{"compound": "gas-phase reaction Mo(MeCp)(CO)2(NO) + Si(OH)4 → Mo(OSi(OH)3)(CO)2(NO) + MeCpH", "system": "second reactant: a molecular model of a silanol, in a model with no Si-H; surface modeled: silica; MeCpH: 1-methylcyclopentadiene", "method": "PBE0-D3(BJ)//ωB97X-D3(BJ)", "remark": "not checked against measurements; the saddle lies below the separated products; another of the model's groups binds in the highest saddle, which may lie too low; part of the path wasn't followed, so the barrier may be higher", "activation enthalpy at 298 K relative to the separated reactants on the singlet surface [kJ/mol]": 98.3}
{"compound": "the gas-phase reaction MoI4 + SiH4 → MoHI3 + SiH3I", "method": "r²SCAN-D4//PBE0-D3(BJ)", "remark": "not checked against measurements; oxidative addition wasn't searched", "enthalpy of activation at 298 K (one step, relative to separated reactants) [kJ/mol]": 91.9}
{"compound": "the gas-phase reaction Mo(EtCp)(CO)2(NO) + NH3 → Mo(NH2)(CO)2(NO) + EtCpH", "method": "ωB97M(2)//PBE0-D3(BJ)", "remark": "not checked against measurements; the saddle lies below the separated products; the barrier from the reactants' complex may be much higher", "enthalpy of activation at 298 K (one step, relative to separated reactants) [kJ/mol]": 178.8}
{"compound": "gas-phase reaction BHBr2 → BBr + HBr", "method": "rev-vdW-DF2//ωB97M-V", "remark": "the same calculation in ωB97M-V missed its lab check on main-group barriers; the saddle lies below the separated products", "Eyring activation enthalpy at 298 K (single step) [kJ/mol]": 297.3}
{"compound": "gas-phase reaction Pt(MeCp)Me3 + H2 → PtHMe3 + MeCpH", "method": "CCSD(T)//PBE0-D3(BJ)", "remark": "not checked against measurements; the saddle lies below the separated products; oxidative addition wasn't searched", "enthalpy of activation at 298 K (one step, relative to separated reactants) [kJ/mol]": 170.9}
{"compound": "gas-phase reaction SnH3(NEt2) → SnH4 + EtN=CHMe", "method": "ωB97M-V//PBE0-D3(BJ)", "remark": "not checked against measurements", "one-step enthalpy of the transition state relative to the reactants at 298 K [kJ/mol]": 247.5, "ΔG‡ (298 K, 1 bar), one step [kJ/mol]": 250, "ΔG‡ (500 K, 1 bar), one step [kJ/mol]": 250, "ΔG‡ (700 K, 1 bar), one step [kJ/mol]": 250}
{"compound": "the gas-phase reaction InCp3 + H2O → InCp2(OH) + CpH", "method": "CCSD(T)//PBE0-D3(BJ)", "remark": "not checked against measurements; the saddle lies below the separated products; the barrier from the reactants' complex may be much higher", "enthalpy of activation at 298 K (one step, relative to separated reactants) [kJ/mol]": 21.2}
{"compound": "gas-phase reaction RuCp2 + H2 → RuCpH + CpH", "method": "PBE0-D3(BJ)", "remark": "not checked against measurements; the saddle lies below the separated products; oxidative addition wasn't searched", "enthalpy of activation at 298 K (one step, relative to separated reactants) [kJ/mol]": 193.4, "entropy change from separated reactants to the transition state of one step (298 K, 1 bar) [J/(mol K)]": -88}
{"compound": "the gas-phase reaction WO2(OtBu)2 → WO2(OH)(OtBu) + Me2C=CH2", "method": "PBE0-D3(BJ)//ωB97M-V", "remark": "not checked against measurements", "one-step enthalpy of the transition state relative to the reactants at 298 K [kJ/mol]": 172.0}
{"compound": "gas-phase reaction ZnCl(NEt2) → ZnCl(NHEt) + C2H4", "method": "ωB97M-V//PBE0-D3(BJ)", "remark": "not checked against measurements", "one-step enthalpy of the transition state relative to the reactants at 298 K [kJ/mol]": 277.9, "ΔG‡ (298 K, 1 bar), one step [kJ/mol]": 277, "ΔG‡ (500 K, 1 bar), one step [kJ/mol]": 276, "ΔG‡ (700 K, 1 bar), one step [kJ/mol]": 274}
{"compound": "the gas-phase reaction SiH3CH3 → SiHCH3 + H2", "method": "RPBE//PBE0-D3(BJ)", "remark": "the same calculation in ωB97M-V missed its lab check on main-group barriers", "Eyring activation enthalpy at 298 K (single step) [kJ/mol]": 226.0}
{"compound": "homogeneous gas reaction in which Ru(CH2CHCHCH2)(CO)2 oxidatively adds NH3 to afford RuH(CH2CHCHCH2)(NH2)(CO)2", "method": "ωB97M-V//ωB97X-D3(BJ)", "remark": "this method missed its lab check on activation energies; part of the path wasn't followed, so the barrier may be higher", "activation enthalpy at 298 K relative to the separated reactants on the singlet surface [kJ/mol]": 88.6}